Simulation summary

- YSc<sub>2</sub>Au<sub>6</sub> (C2/m): r2SCAN meta-GGA Y 4d projected DOS at the Fermi level (states/eV per Y atom) 0.50, Sc 3d projected DOS at the Fermi level (states/eV per Sc atom) 0.78, Au 5d projected DOS at the Fermi level (states/eV per Au atom) 0.053
- YIrSn (P-62m): r2SCAN meta-GGA nearest-neighbour bond length d(Ir–Sn) 2.76 Å, nearest-neighbour bond length d(Y–Ir) 3.00 Å
- Ni<sub>4</sub>CuAl<sub>5</sub> (P4/mmm): r2SCAN meta-GGA Drude plasma energy ħΩ_p 6.37 eV, rms electron group velocity at E<sub>F</sub> 7.50 ×10⁵ m/s, electrical resistivity times electron MFP 9.36 ×10⁻¹⁶ Ω m², smallest principal plasma frequency 5.76 eV, max. plasma freq. 6.66 eV, resistivity–mean free path product along the best axis 8.55 ×10⁻¹⁶ Ω m²
- Fr<sub>2</sub>AuCl<sub>5</sub> (I4mm): r2SCAN+rVV10 hole eff. mass (ab plane) 4.0 m₀, m<sub>h</sub>* along c 1.4 m₀
- La<sub>4</sub>RuIn<sub>2</sub> (P2<sub>1</sub>/m), Mössbauer hyperfine parameters of 99Ru: r2SCAN meta-GGA isomeric shift of ruthenium referred to Ru metal -0.02 mm/s, eQV_zz(Ru) 1.29 mm/s, V<sub>zz</sub> at the Ru nucleus 16.7 ×10²¹ V/m², η of the EFG at Ru 0.47
- Y<sub>3</sub>Ni<sub>8</sub>Ir (R-3m): r2SCAN meta-GGA abs(m<sub>spin</sub>) on Ni (SOC) 0.37 Bohr magnetons, net spin magnetisation including spin-orbit coupling 2.31 μB per formula unit
- Ba<sub>3</sub>SrPt (C2/m): r2SCAN+rVV10 average QTAIM atomic volume of Ba 48.1 Å3, average QTAIM atomic volume of Sr 62.6 Å3, average QTAIM atomic volume of Pt 47.2 Å3
- CsCuBeS<sub>2</sub> (Cmme): r2SCAN with spin–orbit coupling valence-band spin splitting 0.00 meV, VB spin-splitting coefficient α 0.00 eV Å, energy separation of the spin-split conduction bands 0.00 meV, spin-splitting strength α in the conduction band 0.00 eV Å